With PBEsol, we obtain for Zr5Zn (space group P-62m) a formation energy per atom of -0.03 eV per atom.
With PET-MAD-S 1.6 (machine-learned potential), we obtain for LiRb2N (space group P-4m2) (remark: doubtful: it includes the strain energy of another functional's geometry) a formation energy per atom of 0.60 eV per atom.
Calculations on Au5Cu (space group P4/mmm) with SOGGA yield a formation energy per atom of -0.03 eV per atom.
With PBEsol, we obtain for Ba2Sb2O5 (space group P21/c) a formation energy per atom of -2.10 eV per atom.
Calculations on Ca8LiPd3 (space group P422) with PBEsol yield a formation energy per atom of -0.36 eV per atom.
Calculations on CsLiTe (space group P4/nmm) with PET-OMAD-S (machine-learned potential) yield a formation energy per atom of -1.09 eV per atom.
With MS2, we obtain for aluminum niobate (space group F-43m) (remark: doubtful: it includes the strain energy of another functional's geometry) a formation energy per atom of -2.79 eV per atom.
With LDA, we obtain for GaAl2As3 (space group C222_1) (remark: doubtful: it includes the strain energy of another functional's geometry) a formation energy per atom of -0.42 eV per atom.
Calculations on BaAu2Si (space group Pmmn) with mBEEF yield a formation energy per atom of -0.55 eV per atom.
With LDA+SOC, we obtain for SnGeSb2Te5 (space group R3m) (remark: doubtful: it includes the strain energy of another functional's geometry) a formation energy per atom of -0.08 eV per atom.
Calculations on cesium hexafluorotantalate (space group Fm-3m) with PBEsol+D3(BJ)-ATM yield a formation energy per atom of -3.24 eV per atom.
Calculations on ScRuNiIn (space group F-43m) with BLYP yield a formation energy per atom of -0.37 eV per atom.
With rev-vdW-DF2, we obtain for Sc2TiAlC (space group P4/mmm) (remark: doubtful: it includes the strain energy of another functional's geometry) a formation energy per atom of -0.63 eV per atom.
With HSE06, we obtain for Ta4ZrNbC2N4 (space group Cm) a formation energy per atom of -0.99 eV per atom.
With r2SCAN+rVV10, we obtain for HfAuAl (space group P63/mmc) (remark: doubtful: it includes the strain energy of another functional's geometry) a formation energy per atom of -0.58 eV per atom.
With r2SCAN, we obtain for Ga2AlAsBi2 (space group P3m1) a formation energy per atom of -0.11 eV per atom.
With PBEsol, we obtain for Sc3Pd2Ru (space group P4/mmm) a formation energy per atom of -0.83 eV per atom.
Calculations on SnHf4O9 (space group C2) with HSE06 (remark: doubtful: it includes the strain energy of another functional's geometry) yield a formation energy per atom of -3.07 eV per atom.
With HSE06, we obtain for TaPtCu (space group P-6m2) a formation energy per atom of -0.45 eV per atom.
With r2SCAN-L, we obtain for MgZrCu4 (space group F-43m) (remark: doubtful: it includes the strain energy of another functional's geometry) a formation energy per atom of -0.15 eV per atom.
Calculations on In7P6Sb (space group R3m) with r2SCAN+D4 yield a formation energy per atom of -0.32 eV per atom.
Calculations on ZrSiCSn (space group P3m1) with PBEsol yield a formation energy per atom of 0.45 eV per atom.
Calculations on Rb2AgRhF6 (space group Fm-3m) with PBEsol yield a formation energy per atom of -1.98 eV per atom.
With SevenNet-l3i5 (machine-learned potential), we obtain for Ba2ScZrO6 (space group Fm-3m) a formation energy per atom of -3.03 eV per atom.